[r2SCAN+rVV10] C₂H₄ on a fluorinated rutile TiO₂(110) slab with 5.2 terminal and 5.2 bridging F per square nanometre, non-dissociative adsorption, θ = 0.87 nm⁻² (remark: the surface is metastable, as it has a lower form): shortest nonbonded C···Ti distance between adsorbate C and surface Ti = 4.02 Å, maximum change in C–C bond length upon adsorption = 0.002 Å, largest Δd(C-H) on adsorption = 0.001 Å